{"compound": "NiAlPSe", "space_group": "R3m", "method": "PBEsol", "θD from elastic constants [K]": 252.0}
{"compound": "CuAl3P2Se2", "space_group": "P-4m2", "method": "PBEsol", "θD from elastic constants [K]": 379.6}
{"compound": "In4BSb5", "space_group": "Imm2, no. 44", "method": "PET-OMAD-S (machine-learned potential)", "θD from elastic constants [K]": 203.3}
{"compound": "Na5InO4", "space_group": "C2/m, no. 12", "method": "MACE-MPA-0 (machine-learned potential)", "θD from elastic constants [K]": 360.1}
{"compound": "KTlBa2Br6", "space_group": "R3", "method": "rev-vdW-DF2", "θD from elastic constants [K]": 87.20}
{"compound": "Ta5Ru3", "space_group": "Cmmm", "method": "PBEsol", "θD from elastic constants [K]": 336.9}
{"compound": "Ga3AlP2Sb2", "space_group": "Cmm2", "method": "SevenNet-0 (machine-learned potential)", "θD from elastic constants [K]": 244.5}
{"compound": "Ra2YSbO6", "space_group": "Fm-3m", "method": "r2SCAN", "θD from elastic constants [K]": 430.0}